{"formula": "(110)-oriented rutile SnO₂ with a bare surface", "case": "reaction Sn* + 2 Al(CH3)3(g) → [2 Al in Sn's place, with 2 CH3 adsorbed]* + Sn(CH3)4(g) at a top Sn atom (originally bonded to 5 O), periodic surface cell, 1.29 nm² in area", "xc": "ωB97M-V//r2SCAN+rVV10", "remark": "not checked against measurements; a state may be metastable; sensitive to the slab's thickness", "energy change of the conversion reaction [eV]": -8.05}
{"formula": "bare MgO(100)", "case": "reaction Mg* + AlCl3(g) → [1 Al in Mg's place, with 1 Cl adsorbed]* + MgCl2(g) at a top Mg atom (originally bonded to 5 O), 1.41 nm² cell", "xc": "RPBE//r2SCAN+rVV10", "remark": "not checked against measurements", "energy change of the conversion reaction [eV]": -0.44}
{"formula": "(110)-oriented rutile TiO₂ with a bare surface", "case": "reaction Ti* + HfCl4(g) → [1 Hf in Ti's place]* + TiCl4(g) at a top Ti atom (originally bonded to 5 O), periodic surface cell, 1.15 nm² in area", "xc": "ωB97M-V//r2SCAN+rVV10", "remark": "not checked against measurements; sensitive to the slab's thickness", "energy change of the conversion reaction [eV]": 0.03}
{"formula": "a-HfO₂ surface, no adsorbates", "case": "reaction Hf* + 2 Ga(CH3)3(g) → [2 Ga in Hf's place, with 2 CH3 adsorbed]* + Hf(CH3)4(g) at a top Hf atom (originally bonded to 5 O), periodic surface cell, 1.19 nm² in area", "xc": "rev-vdW-DF2//r2SCAN+rVV10", "remark": "not checked against measurements; one patch of a glass that a learned potential made; the new atom lies far from the old one's site", "energy change of the conversion reaction [eV]": 2.08}
{"formula": "clean (-111) facet of m-ZrO₂", "case": "reaction Zr* + 2 AlCl3(g) → [2 Al in Zr's place, with 2 Cl adsorbed]* + ZrCl4(g) at a top Zr atom (originally bonded to 6 O), periodic surface cell, 1.33 nm² in area", "xc": "RPBE//r2SCAN+rVV10", "remark": "not checked against measurements", "energy change of the conversion reaction [eV]": -1.99}
{"formula": "clean Cu₂O(111)", "case": "reaction Cu* + SiCl4(g) → [1 Si in Cu's place, with 3 Cl adsorbed]* + CuCl(g) at a top Cu atom (originally bonded to 1 O), periodic surface cell, 1.24 nm² in area", "xc": "rev-vdW-DF2//r2SCAN+rVV10", "remark": "not checked against measurements", "energy change of the conversion reaction [eV]": -2.71}
{"formula": "bare α-Al2O3(0001)", "case": "reaction Al* + NbF5(g) → [1 Nb in Al's place, with 2 F adsorbed]* + AlF3(g) at a top Al atom (originally bonded to 3 O), 1.37 nm² cell", "xc": "ωB97M-V//r2SCAN+rVV10", "remark": "not checked against measurements", "energy change of the conversion reaction [eV]": -1.82}
{"formula": "clean bixbyite Y₂O₃(111)", "case": "reaction Y* + TiCl4(g) → [1 Ti in Y's place, with 1 Cl adsorbed]* + YCl3(g) at a top Y atom (originally bonded to 5 O), periodic surface cell, 1.94 nm² in area", "xc": "ωB97M-V//r2SCAN+rVV10", "remark": "not checked against measurements", "energy change of the conversion reaction [eV]": -1.88}
{"formula": "clean β-Ga₂O₃(010) surface", "case": "reaction Ga* + AlCl3(g) → [1 Al in Ga's place]* + GaCl3(g) at a top Ga atom (originally bonded to 3 O), periodic surface cell, 1.37 nm² in area", "xc": "RPBE//r2SCAN+rVV10", "remark": "not checked against measurements; the surface is metastable, as it has a lower form", "energy change of the conversion reaction [eV]": -1.35}
{"formula": "clean CaO(100)", "case": "reaction Ca* + B(CH3)3(g) → [1 B in Ca's place, with 1 CH3 adsorbed]* + Ca(CH3)2(g) at a top Ca atom (originally bonded to 5 O), periodic surface cell, 1.37 nm² in area", "xc": "ωB97M-V//r2SCAN+rVV10", "remark": "not checked against measurements", "energy change of the conversion reaction [eV]": 4.67}
{"formula": "amorphous SiO₂ with 1.4 free OH per nm²", "case": "reaction Si* + 2 B(CH3)3(g) → [2 B in Si's place, with 2 CH3 adsorbed]* + Si(CH3)4(g) at a top Si atom (originally bonded to 4 O), periodic surface cell, 1.45 nm² in area", "xc": "HSE06-D3(BJ)//r2SCAN+rVV10", "remark": "not checked against measurements; a state may be metastable; one patch of a glass that a learned potential made; the site is in a strained three-membered ring; the surface is metastable, as it has a lower form", "energy change of the conversion reaction [eV]": -2.53}
{"formula": "clean bixbyite In₂O₃(111)", "case": "reaction In* + AlCl3(g) → [1 Al in In's place]* + InCl3(g) at a top In atom (originally bonded to 5 O), periodic surface cell, 1.78 nm² in area", "xc": "r2SCAN+rVV10", "remark": "not checked against measurements", "energy change of the conversion reaction [eV]": -0.76}
{"formula": "clean Cr₂O₃(01-12)", "case": "reaction Cr* + AlCl3(g) → [1 Al in Cr's place]* + CrCl3(g) at a top Cr atom (originally bonded to 5 O), periodic surface cell, 1.32 nm² in area", "xc": "RPBE//r2SCAN+rVV10", "remark": "not checked against measurements", "energy change of the conversion reaction [eV]": 0.07}
{"formula": "unmodified α-Fe₂O₃(01-12) surface", "case": "reaction Fe* + SiCl4(g) → [1 Si in Fe's place, with 1 Cl adsorbed]* + FeCl3(g) at a top Fe atom (originally bonded to 5 O), periodic surface cell, 1.35 nm² in area", "xc": "RPBE//r2SCAN+rVV10", "remark": "not checked against measurements; a state may be metastable", "energy change of the conversion reaction [eV]": -0.43}
{"formula": "clean CoO(100)", "case": "reaction Co* + BCl3(g) → [1 B in Co's place, with 1 Cl adsorbed]* + CoCl2(g) at a top Co atom (originally bonded to 5 O), periodic surface cell, 1.42 nm² in area", "xc": "rev-vdW-DF2//r2SCAN+rVV10", "remark": "not checked against measurements; its electronic state is in doubt", "energy change of the conversion reaction [eV]": -1.28}
{"formula": "bare (10-10) face of hexagonal wurtzite ZnO", "case": "reaction Zn* + AlCl3(g) → [1 Al in Zn's place, with 1 Cl adsorbed]* + ZnCl2(g) at a top Zn atom (originally bonded to 3 O), periodic surface cell, 1.34 nm² in area", "xc": "ωB97M-V//r2SCAN+rVV10", "remark": "not checked against measurements", "energy change of the conversion reaction [eV]": -2.60}
{"formula": "clean NiO(100)", "case": "reaction Ni* + Al(CH3)3(g) → [1 Al in Ni's place, with 1 CH3 adsorbed]* + Ni(CH3)2(g) at a top Ni atom (originally bonded to 5 O), periodic surface cell, 1.38 nm² in area", "xc": "rev-vdW-DF2//r2SCAN+rVV10", "remark": "not checked against measurements; another spin state is close in energy", "energy change of the conversion reaction [eV]": -1.26}